First-principles data

* zinc-blende Si0.5Ge0.5 (space group F-43m), interstitial H, ordered-alloy cell, spin magnetization 0 μB with defect charge +1 and 1 μB with defect charge 0, defect charge 0 taken in a metastable atomic arrangement: DD-r2SCAN (remark: one charge is never the lowest (negative U)) mass-weighted structural difference ΔQ = (Σ mi ΔR_i²)^½ between charge states +1 and 0 1.02 amu^½ Å, maximum ionic displacement between the +1 and 0 charge states 0.07 Å
* gas-phase dissociation MoMe(CO)3 → MoMe(CO)2 + CO: B2GP-PLYP-D3(BJ)//ωB97X-D3(BJ) (remark: not checked against measurements) BDE(0 K) 1.73 eV
* low-density non-crystalline InGaZnO4 (mass density 5.53 g/cm³), In atom (bonded to 5 O; 3.34 Å from the defect) at interstitial H (charge -1; as a hydroxyl; nearest metals Zn at 2.6 Å, In at 2.8 Å, Ga at 2.9 Å, Ga at 2.9 Å and In at 3.1 Å): LAK on r2SCAN geometries (remark: such values missed their lab check, which had only other elements; a learned potential made the glass; it may ionize in a larger cell; metals trap two of the electrons, and in HSE06 such forms are almost never as stable as charge +1) ¹¹⁵In nuclear quadrupole coupling constant (C_Q) -343 MHz
* amorphous In-Ga-Zn oxide (In:Ga:Zn = 5:1:6), O atom (of a hydroxyl; neighbours In at 2.16 Å (which has 6 O), Zn at 2.16 Å (5 O), Zn at 2.18 Å (5 O); H at 0.966 Å; 0.97 Å from the defect) at interstitial H (charge +1; as a hydroxyl; nearest metals Zn at 2.6 Å, Zn at 2.6 Å, In at 2.6 Å, Zn at 2.8 Å and Zn at 2.8 Å): r2SCAN ΔSCF (remark: a learned potential made the glass; includes a lasting rearrangement of the glass; without the cell's charged background, about 0.2 eV higher per unit of positive charge) O 1s XPS binding energy shift vs. the mean over O atoms in the defect-free film 1.22 eV
* gallium nitride GaN, P incorporated on the N sublattice next to P incorporated on the N sublattice, charge-state-specific ground-state geometry: HSE06 (remark: not checked against measurements) lowest principal value of the elastic dipole tensor for q = +2, EF = E_VBM (positive = expansive) 17.6 eV, intermediate principal value of the force dipole tensor (elastic dipole, positive for dilation of the crystal) in the +2 charge state, EF at the valence band top 40.2 eV, highest principal component of the elastic dipole tensor, P_max (charge state +2, Fermi level at the valence band maximum, positive for expansion of the host) 43.4 eV
* Ru(0001) with 1 ML of H in fcc sites, N atom (bonded to H, 2 C and Zr) of intact adsorbed Zr(NMe2)4, adsorbate coverage of 0.99 per nm²: r2SCAN on r2SCAN+rVV10 geometries (remark: partly dissociated, with a bond stretched by over 18%; a bond of the surface opens) ground-state Bader charge of N -1.21 e, atoms-in-molecules (AIM) charge on N with the core vacancy present and its charge counted -1.24 e, adsorbate's uptake of Bader electrons in response to core ionisation (overstates the charge transfer) 0.49
* alpha-quartz SiO2 (space group P3221), As incorporated on the Si sublattice next to Mg incorporated on the Si sublattice, charge 0, spin 1/2, about C1 symmetry, nucleus: Mg with 4 O at 1.81 to 1.92 Å, part of the defect, 1.9 Å from the atom with the most spin: HSE06 (remark: HSE06, which gave the structure, may spread the hole too far; the isotropic part lacks core polarization) isotropic HFCC of magnesium-25 4.59 MHz, b(²⁵Mg) = (A∥ − a)/2 0.16 MHz
* (100) 180° DW in polar Pca21-phase HfO2, with the tetragonal pattern reversed and the polar layers in register, at +2% biaxial strain across the polar axis: PBEsol (remark: not checked against measurements) EDW 335.2 mJ/m², DW motion barrier, whole wall one step, O crossing the cation plane 23.3 mJ/m², ΔP across the domain wall (oxygen crossing the cation plane) 140.6 μC/cm²
* beta-Si3N4 (space group P63/m), Pt incorporated on the Si sublattice, charge-state-specific ground-state geometry: DD-r2SCAN (remark: not checked against measurements) charge-state transition level (0/1-) referenced to the VBM 2.50 eV, d(ET − EV)/dp, 0/-1 level 13 meV/GPa, pressure coefficient of EC − ε(0/-1) 1 meV/GPa
* gaseous Ga(Me-amd), name: (N,N'-dimethylacetamidinato)gallium: PBE0-D3(BJ)//ωB97X-D3(BJ) (remark: not checked against measurements; the ion is at best metastable) VDE (rearranged anion) 0.35 eV
* gaseous IrCl3(NH2)⁻, triplet, anion of: amidotrichloroiridium: PBE0-D3(BJ)//ωB97X-D3(BJ) (remark: a ground state's spin is unsure) relative electronic energy of the singlet (triplet = 0) 0.12 eV
* cubic intermetallic LiIrIn2 (space group Fm-3m), structure optimized with r2SCAN: PBEsol resistivity–mean free path product, constant-λ approximation 9.74 ×10⁻¹⁶ Ω m²